The reaction N-H* + HfI4 → N-HfI3* + HI at a full inhibitor layer of acetylacetone (enol) (bound by Hacac + NH2* → C5H7O2* + NH3; 3.4 per nm²) on amorphous Si3N4 with 4.3 NH2 and 4.3 NH per nm² (1.16 nm² cell) was studied in HSE06-D3(BJ)//r²SCAN+rVV10 (remark: not checked against measurements; from a constrained structure, not a true saddle; its edge-sharing tetrahedra may be unusually reactive; one patch of a glass that a learned potential made; other bonds change too; the slab has a lower form), where its transition-state energy (relative to the separated reactants) equals 3.97 eV, its activation barrier (from the adsorbed state) equals 5.68 eV and its shift of the transition-state energy by the inhibitor (inhibited less uninhibited surface, each at its best site) equals 5.78 eV.
The reaction TaCl5 → TaCl5* (between the inhibitors) at a full inhibitor layer of (dimethylamino)trimethylsilane (bound by SiMe3(NMe2) → SiC5H14N* + ½ H2; 2.0 per nm²) on bare W(110) (1.48 nm² cell) was studied in optB88-vdW//r²SCAN+rVV10 (remark: not checked against measurements; the inhibitors move aside, over an unknown barrier; the top may be a constrained point on the way into the layer), where its transition-state energy (relative to the separated reactants) equals -0.20 eV and its activation barrier (from the adsorbed state) equals 0.63 eV.
Within rev-vdW-DF2 on r²SCAN+rVV10 geometries, the reaction B-N + HF → B-F + H-N of one molecule with one B-N bond in sp²-bonded amorphous BN (at one 1.46 Å bond picked for a low transition state, with the attacked B bonded to 3 N, and the leaving N to 3 B at angles of 95° and 139° to the bond) (remark: barely checked against measurements; the glass is a bond-switching model; probably about 0.2 eV too low, to judge by coupled cluster on molecules; the highest of 2 saddles) is found to have a transition-state energy (relative to the free gas and the empty glass) of -0.53 eV.
The reaction O-[C3H9Si]* + Hf(OiPr)4 → O-Hf(OiPr)3* + [C3H9Si]OiPr (Hf(OiPr)4 = tetraisopropoxohafnium) at a full inhibitor layer of (dimethylamino)trimethylsilane (bound by SiMe3(NMe2) + H* → SiC3H9* + C2H7N; 2.8 per nm²), less one molecule per cell, on amorphous SiO2 with 4.1 OH per nm² (1.45 nm² cell) was studied in HSE06-D3(BJ)//r²SCAN+rVV10 (remark: not checked against measurements; one patch of a glass that a learned potential made; the slab has a lower form; the top may be a constrained point on the way into the layer), where its transition-state energy (relative to the separated reactants) equals -0.24 eV.
Within r²SCAN+rVV10, the reaction Si-H + H2O → Si-OH + H2 of one molecule with one Si-H bond in amorphous SiC:H dielectric whose H atomic fraction is 42% (represented by Si40C44H60) (at one 1.48 Å bond picked as typical, with the attacked Si bonded to H at 1.48, C at 1.87, C at 1.89 and C at 1.90 Å, and the leaving H to 1 Si) (remark: barely checked against measurements; the glass is a bond-switching model; other bonds change too; probably about 0.2 eV too low, to judge by coupled cluster on molecules) is found to have a transition-state energy (relative to the free gas and the empty glass) of 2.30 eV and an activation barrier (from the molecule's lowest state beside the bond) of 2.65 eV.
The reaction [C2H3O2]* + Ru(EtCp)(NC4H4) → EtCp* + [C2H3O2]Ru(NC4H4)* (Ru(EtCp)(NC4H4) = (ethylcyclopentadienyl)(pyrrolyl)ruthenium) at a full inhibitor layer of acetic acid (bound by AcOH → C2H3O2* + ½ H2; 7.6 per nm²) on bare ruthenium(0001) (1.57 nm² cell) was studied in optB88-vdW//r²SCAN+rVV10 (remark: not checked against measurements; from a constrained structure, not a true saddle), where its transition-state energy (relative to the separated reactants) equals 7.30 eV and its activation barrier (from the adsorbed state) equals 8.00 eV.
Within ωB97M-V//r²SCAN+rVV10, the reaction OctPO3H2 → C8H18O3P* + H* (by O-H scission; OctPO3H2 = octylphosphonic acid) on a-Al2O3 slab with 7.2 surface OH per nm² (2.22 nm² cell) (remark: r2SCAN+rVV10 missed its lab check on barriers; one patch of a glass that a learned potential made; other bonds change too; the slab has a lower form) is found to have a transition-state energy (relative to the separated reactants) of -2.20 eV.
The reaction Ru(EtCp)* + H2 → RuH(EtCp)* + H* (with that H on an atom that held the fragment) on amorphous Ta2O5 with 4.7 OH per nm², carrying the product of O-H* + Ru(EtCp)2 → O-Ru(EtCp)* + EtCpH (1.27 nm² cell) was studied in optB88-vdW//r²SCAN+rVV10 (remark: not checked against measurements; one patch of a glass that a learned potential made; the slab has a lower form), where its transition-state energy (relative to the separated reactants) equals 0.84 eV and its reaction energy (from the separated reactants to the adsorbed products) equals 0.31 eV.
The reaction HfCl4 → HfCl3* + Cl* at a full inhibitor layer of diethyl sulfide (bound by Et2S → C4H9S* + ½ H2; 2.7 per nm²), less one molecule per cell, on bare copper(111) (1.48 nm² cell) was studied in optB88-vdW//r²SCAN+rVV10 (remark: not checked against measurements; the inhibitors move aside, over an unknown barrier), where its transition-state energy (relative to the separated reactants) equals -0.97 eV, its activation barrier (from the adsorbed state) equals 0.26 eV, its shift of the transition-state energy by the inhibitor (inhibited less uninhibited surface, each at its best site) equals -0.27 eV and its reaction energy (from the separated reactants to the adsorbed products) equals -1.03 eV.
Within optB88-vdW//r²SCAN+rVV10, the reaction [C6H17N2Si]* + MoO2(acac)2 → acac* + [C6H17N2Si]MoO2(acac)* (MoO2(acac)2 = bis(acetylacetonato)dioxomolybdenum) at a full inhibitor layer of bis(dimethylamino)dimethylsilane (bound by SiMe2(NMe2)2 → SiC6H17N2* + ½ H2; 2.0 per nm²) on bare molybdenum(110) (1.54 nm² cell) (remark: not checked against measurements; from a constrained structure, not a true saddle) is found to have a transition-state energy (relative to the separated reactants) of 2.60 eV.
The reaction O-H* + Hf(NMe2)4 → O-Hf(NMe2)3* + HNMe2 (Hf(NMe2)4 = tetrakis(dimethylamido)hafnium) at a full inhibitor layer of pyridine (bound by pyridine + H* → C5H6N*; 1.4 per nm²) on a-TiO2 slab with 4.1 surface OH per nm² (1.46 nm² cell) was studied in r²SCAN+rVV10 (remark: not checked against measurements; from a constrained structure, not a true saddle; one patch of a glass that a learned potential made; the reference layer relaxed to a lower form), where its transition-state energy (relative to the separated reactants) equals -1.35 eV, its activation barrier (from the adsorbed state) equals 0.52 eV and its shift of the transition-state energy by the inhibitor (inhibited less uninhibited surface, each at its best site) equals 0.83 eV.
The reaction Si-OH + H2O → Si-OH + H2O of one molecule with one Si-OH bond in OH-containing amorphous SiO2 (OH/Si molar ratio 1/6, cell composition Si36O75H6) (lowest found in a search over such bonds) was studied in r²SCAN on r²SCAN+rVV10 geometries (remark: barely checked against measurements; the glass is a bond-switching model; probably about 0.2 eV too low, to judge by coupled cluster on molecules), where its transition-state energy (relative to the free gas and the empty glass) equals 0.81 eV.
Within ωB97M-V//r²SCAN+rVV10, the reaction O-H* + Hf(NEtMe)4 → O-Hf(NEtMe)3* + HNEtMe (Hf(NEtMe)4 = tetrakis(ethylmethylamido)hafnium) at a full inhibitor layer of bis(dimethylamino)dimethylsilane (bound by SiMe2(NMe2)2 + H* → SiC4H12N* + C2H7N; 1.7 per nm²) on a-HfO2 slab with 6.7 surface OH per nm² (1.19 nm² cell) (remark: not checked against measurements; a surface atom is drawn up, over an unknown barrier; an unconfirmed saddle; one patch of a glass that a learned potential made) is found to have a transition-state energy (relative to the separated reactants) of 0.60 eV, an activation barrier (from the adsorbed state) of 1.77 eV and a shift of the transition-state energy by the inhibitor (inhibited less uninhibited surface, each at its best site) of 2.85 eV.
The reaction Si-CH3 + H2O → Si-OH + CH4 of one molecule with one Si-CH3 bond in amorphous hydrogenated silicon carbonitride (a-SiCN:H) containing 39 at.% hydrogen (Si36N22C28H54 model) (at one 1.87 Å bond picked for a low transition state, with the attacked Si bonded to 2 N and 2 C, and the leaving C to 3 H and 1 Si at angles of 109°, 110° and 114° to the bond) was studied in r²SCAN+rVV10 (remark: barely checked against measurements; the glass is a bond-switching model; probably about 0.2 eV too low, to judge by coupled cluster on molecules), where its transition-state energy (relative to the free gas and the empty glass) equals 1.33 eV and its activation barrier (from the molecule's lowest state beside the bond) equals 1.91 eV.
The reaction O-H* + Hf(NMe2)4 → O-Hf(NMe2)3* + HNMe2 (Hf(NMe2)4 = tetrakis(dimethylamido)hafnium) at a full inhibitor layer of acetylacetone (enol) (bound by Hacac + OH* → C5H7O2* + H2O; 3.0 per nm²) on hydroxylated m-ZrO2(-111) with 4.5 bridging OH/nm² (1.33 nm² cell) was studied in r²SCAN+rVV10 (remark: not checked against measurements; a higher saddle may lie on the way; an unconfirmed saddle), where its transition-state energy (relative to the separated reactants) equals 1.98 eV, its activation barrier (from the adsorbed state) equals 2.59 eV and its shift of the transition-state energy by the inhibitor (inhibited less uninhibited surface, each at its best site) equals 4.45 eV.
Within RPBE//r²SCAN+rVV10, the reaction Ru(EtCp)(NC4H4) → Ru(EtCp)* + NC4H4* (Ru(EtCp)(NC4H4) = (ethylcyclopentadienyl)(pyrrolyl)ruthenium) on clean C54-TiSi2(001) (1.57 nm² cell) (remark: r2SCAN+rVV10 missed its lab check on barriers; a higher saddle may lie on the way; the slab has a lower form) is found to have a transition-state energy (relative to the separated reactants) of -1.72 eV.